crystal	symmetry	case	functional	remark	⁶⁹Ga isotropic hyperfine coupling [MHz]	axial hyperfine coupling constant b of ⁶⁹Ga (with A∥ = a + 2b) [MHz]
hexagonal gallium nitride	-	Ga-site Ag, charge -1, spin 1/2, about C3v symmetry, nucleus: Ga with 4 N at 1.88 to 1.96 Å, 3.87 Å from the atom with the most spin, mean of 6 alike	DD-PBE0 on HSE06 geometries	the isotropic part lacks core polarization	-6.91	0.32
zinc-blende gallium phosphide	F-43m	O-Te pair (O_P–Te_P), charge +1, spin 1/2, about C1 symmetry, nucleus: Ga with 3 P at 2.36 to 2.37 Å, with the most spin	r2SCAN on HSE06 geometries	this charge is never the stable one; the isotropic part lacks core polarization; in a test radical the isotropic part was over 25% off the all-electron value	1614	81.8
beta-gallium oxide	C2/m	Li-H pair (Li_Ga–H_i), charge 0, spin 1/2, on the Ga site with 4 O at a mean 1.84 Å, about C1 symmetry, nucleus: Ga with 4 O at 1.82 to 1.89 Å, 1.89 Å from the atom with the most spin	r2SCAN on HSE06 geometries	the isotropic part lacks core polarization; in a test radical the isotropic part was over 25% off the all-electron value	-79.8	1.44
zinc-blende gallium arsenide	F-43m	Ga-site Na, charge -1, spin 1/2, about C3v symmetry, nucleus: Ga with 4 As at 2.44 to 2.45 Å, 5.84 Å from the atom with the most spin, mean of 3 alike	DD-PBE0 on HSE06 geometries	the isotropic part lacks core polarization	11.8	4.22
corundum (alumina)	-	Ga-O pair (Ga_Al–O_i), charge -1, spin 1/2, about C1 symmetry, nucleus: Ga with 6 O at 1.90 to 2.15 Å, part of the defect, 4.08 Å from the atom with the most spin	HSE06 hybrid DFT	this charge is never the stable one; the isotropic part lacks core polarization	-44.6	3.01
IGZO	P2/m	Ga-site Os, Ga and Zn ordered in rows, charge 0, spin 3/2, about Cs symmetry, nucleus: Ga with 5 O at 1.84 to 2.24 Å, 3.44 Å from the atom with the most spin, mean of 2 alike	HSE06 hybrid DFT	the isotropic part lacks core polarization	51.8	2.24
alpha-quartz silica	-	Ga-Zr pair (Ga_Si–Zr_Si), charge 0, spin 1/2, about C1 symmetry, nucleus: Ga with 4 O at 1.75 to 1.93 Å, part of the defect, 1.93 Å from the atom with the most spin	PBEsol on HSE06 geometries	HSE06, which gave the structure, may spread the hole too far; the isotropic part lacks core polarization	-70.1	-0.58